DFT results

GFN1-xTB (tight binding) run on Ge3Sn [P3m1] finished: lowest zone-center optical phonon frequency (negative if imaginary) = 28.98 cm-1
PBEsol run on InAlS3 [P63/mmc, no. 194], -0.5% uniaxial deformation along [11-20] finished: lowest zone-center optical phonon frequency (negative if imaginary) = -33.74 cm-1
MACE-MPA-0 (machine-learned potential) run on FeNiB [Amm2] finished: lowest zone-center optical phonon frequency (negative if imaginary) = 113.5 cm-1
PBEsol run on Sn2HfTiO6 [Amm2, no. 38], in the Pb2HfTiO6 lattice finished: lowest zone-center optical phonon frequency (negative if imaginary) = -112.0 cm-1
EAM (force field) run on FePt2Ni [P4/mmm, no. 123] finished: lowest zone-center optical phonon frequency (negative if imaginary) = 101.5 cm-1
SevenNet-l3i5+D3(BJ) (machine-learned potential) run on Bi5SbSe4Te5 [Cm, no. 8] finished: lowest zone-center optical phonon frequency (negative if imaginary) = 30.47 cm-1
SevenNet-0 (machine-learned potential) run on Ru2PtAgAl4 [R-3m, no. 166] finished: lowest zone-center optical phonon frequency (negative if imaginary) = 22.92 cm-1
PBE run on ScGaAlN3 [P3m1, no. 156] finished: lowest zone-center optical phonon frequency (negative if imaginary) = 125.3 cm-1, average high-frequency dielectric constant = 8.052, zero-frequency electronic refractive index (directional average) = 2.838, optical anisotropy Δn (n_e − n_o) = -0.042
PBE run on fluorite-type CoSi2 [Fm-3m], +2% uniaxial strain along [111] finished: lowest zone-center optical phonon frequency (negative if imaginary) = 310.2 cm-1
MACE-MPA-0 (machine-learned potential) run on WSO6 [P4/mmm, no. 123] finished: lowest zone-center optical phonon frequency (negative if imaginary) = -665.2 cm-1
PBE run on MoTe2, 2D slab, ε = +4.8% along the shortest lattice translation, zero transverse strain finished: lowest zone-center optical phonon frequency (negative if imaginary) = 108.9 cm-1
PBE run on Mg2PbP2 [P-4m2, no. 115] finished: lowest zone-center optical phonon frequency (negative if imaginary) = 75.20 cm-1
PBEsol run on ordered FeGe0.25Si0.75 [R3, no. 146] finished: lowest zone-center optical phonon frequency (negative if imaginary) = 176.9 cm-1
PET-OMat-S (machine-learned potential) run on Ga2PCl [R-3m, no. 166] finished: lowest zone-center optical phonon frequency (negative if imaginary) = -107.5 cm-1
PBEsol run on MgZnO2 [R-3m], -4.5% biaxial strain in the (0001) plane, other dimensions held finished: lowest zone-center optical phonon frequency (negative if imaginary) = 198.4 cm-1, average high-frequency dielectric constant = 3.843
PET-OMAD-S+D3(BJ) (machine-learned potential) run on 2H-CuInO2, biaxially strained by +3.6% in the (0001) plane finished: lowest zone-center optical phonon frequency (negative if imaginary) = 25.89 cm-1
PET-OMAD-S (machine-learned potential) run on Sc2PtLi [Fm-3m] finished: lowest zone-center optical phonon frequency (negative if imaginary) = 150.5 cm-1
SevenNet-l3i5 (machine-learned potential) run on AgPO3 [R3m, no. 160] finished: lowest zone-center optical phonon frequency (negative if imaginary) = -143.3 cm-1
LDA run on KSbS2 [R-3m, no. 166] finished: lowest zone-center optical phonon frequency (negative if imaginary) = 83.59 cm-1
non-SCC DFTB (tight binding) run on SiO2 [Pna21, no. 33], +0.8% uniaxial deformation along [001] finished: lowest zone-center optical phonon frequency (negative if imaginary) = 93.31 cm-1
PET-OMat-S (machine-learned potential) run on ordered Ge0.25Si0.75 [C2/m, no. 12], P = 4 GPa finished: lowest zone-center optical phonon frequency (negative if imaginary) = 85.30 cm-1
PET-OMat-S (machine-learned potential) run on IrNiRuSi6 [Imm2, no. 44] finished: lowest zone-center optical phonon frequency (negative if imaginary) = 91.73 cm-1
PBEsol run on Zr2CN [P4/mmm, no. 123], biaxially strained by +1.5% in the (100) plane finished: lowest zone-center optical phonon frequency (negative if imaginary) = 206.6 cm-1
PBE run on SnSiGe2 [P3m1] finished: lowest zone-center optical phonon frequency (negative if imaginary) = 41.44 cm-1